In2AlN3 (P3m1) (-1% biaxial strain in the (0001) plane) was studied in PBEsol, where its strain energy per atom equals 2.779 meV atom⁻¹ and its mean biaxial stress (tension positive) equals -3.105 GPa.

Within r2SCAN, Ba2ZrPbO6 (Fm-3m) (+1% uniaxial strain along [111]) (remark: without LO-TO splitting) is found to have a highest Γ-point phonon frequency of 744 cm⁻¹.